Calculated properties

compound & space group & case & functional & remark & result \\
\hline
B2Co3Y & P6/mmm & neutral Co-on-B antisite, 36 atoms/cell & PBE & - & mean density of states in a window of roughly ±0.4 eV centred on EF 0.697 states/eV per atom; near-EF spin polarization -13.74 %; total spin magnetic moment of the cell 2.644 μB; maximum local spin moment 1.457 μB \\
RhGe & Pnma & (001) surface, 9.7 Å film & r²SCAN & - & work function Φ 4.6 eV \\
TaWS3Te & P3m1 & neutral W-on-S antisite (site 2 of 3), 24-atom cell, from the pure elements & r2SCAN+rVV10 & doubtful: it includes the strain energy of another functional's geometry & ΔEf 4.6 eV \\
Br2ClIn4N3 & Cm & - & revPBE & doubtful: it includes the strain energy of another functional's geometry & energy of mixing ΔE_mix (reference states: In4N3Cl3 and In4N3Br3, both in space group Cm) 1.131 meV/atom \\